Calculated properties

[MACE-MPA-0 (machine-learned potential)] SrCoZnGa2 (space group P4/mmm, no. 123): elastic constant C44 = 23.40 GPa, Hill-averaged Poisson ratio = 0.261, polycrystalline P-wave velocity = 4.543 km/s, S-wave velocity of the polycrystalline material = 2.585 km/s, Debye temperature derived from elastic moduli = 314.4 K
[GGA-PBEsol] Ti2MoPd (space group P4/mmm): elastic constant C44 = 40.05 GPa, Hill-averaged Poisson ratio = 0.367, polycrystalline P-wave velocity = 5.535 km/s, S-wave velocity of the polycrystalline material = 2.537 km/s, Debye temperature derived from elastic moduli = 343.2 K
[DFT-LDA] zinc-blende CdTe (space group F-43m, no. 216): elastic constant C44 = 21.25 GPa, Hill-averaged Poisson ratio = 0.357, polycrystalline P-wave velocity = 3.352 km/s, S-wave velocity of the polycrystalline material = 1.579 km/s, Debye temperature derived from elastic moduli = 165.1 K [measured: C44 = 20.44 GPa (single crystal, 293 K, ultrasonic), Poisson's ratio = 0.41 (zincblende), longitudinal speed of sound = 3.08 km/s, transverse speed of sound = 1.7 km/s (zincblende, 300 K), Debye temperature = 160 K (calorimetric, limit T to 0 K)]
[SevenNet-0 (machine-learned potential)] CaMgHg2Al2 (space group P-3m1): elastic constant C44 = 15.43 GPa, Hill-averaged Poisson ratio = 0.344, polycrystalline P-wave velocity = 3.254 km/s, S-wave velocity of the polycrystalline material = 1.586 km/s, Debye temperature derived from elastic moduli = 188.4 K
[MACE-MPA-0 (machine-learned potential)] MgSc2SnO (space group P4/mmm, no. 123): elastic constant C44 = 10.15 GPa, Hill-averaged Poisson ratio = 0.339
[SevenNet-0 (machine-learned potential)] MgY2SiN4 (space group I-42m, no. 121): elastic constant C44 = 48.45 GPa, Hill-averaged Poisson ratio = 0.347, polycrystalline P-wave velocity = 6.627 km/s, S-wave velocity of the polycrystalline material = 3.207 km/s, Debye temperature derived from elastic moduli = 436.0 K
[PET-OMat-S (machine-learned potential)] Nb2SN (space group P63/mmc, no. 194): elastic constant C44 = 80.81 GPa, Hill-averaged Poisson ratio = 0.372, polycrystalline P-wave velocity = 5.611 km/s, S-wave velocity of the polycrystalline material = 2.537 km/s, Debye temperature derived from elastic moduli = 352.2 K
[MACE-MPA-0 (machine-learned potential)] ZrGe2O6 (space group P-31m, no. 162): elastic constant C44 = 122.9 GPa, Hill-averaged Poisson ratio = 0.273, polycrystalline P-wave velocity = 7.603 km/s, S-wave velocity of the polycrystalline material = 4.246 km/s, Debye temperature derived from elastic moduli = 635.1 K
[r²SCAN] BaAgGa6 (space group P4/mmm, no. 123): elastic constant C44 = 20.93 GPa, Hill-averaged Poisson ratio = 0.332, polycrystalline P-wave velocity = 3.730 km/s, S-wave velocity of the polycrystalline material = 1.870 km/s, Debye temperature derived from elastic moduli = 226.1 K
[PET-OMat-S (machine-learned potential)] Fe2Pt5Ni2Si (space group P4/mmm, no. 123): elastic constant C44 = 52.30 GPa, Hill-averaged Poisson ratio = 0.366, polycrystalline P-wave velocity = 4.269 km/s, S-wave velocity of the polycrystalline material = 1.962 km/s, Debye temperature derived from elastic moduli = 274.6 K
[MACE-MPA-0 (machine-learned potential)] MnRh5Ag2 (space group I4/mmm, no. 139) (remark: not the ground state): elastic constant C44 = 80.09 GPa, Hill-averaged Poisson ratio = 0.311, polycrystalline P-wave velocity = 4.812 km/s, S-wave velocity of the polycrystalline material = 2.523 km/s, Debye temperature derived from elastic moduli = 340.9 K
[EAM (force field)] AuCu2Ag (space group I-4m2): elastic constant C44 = 51.00 GPa, Hill-averaged Poisson ratio = 0.396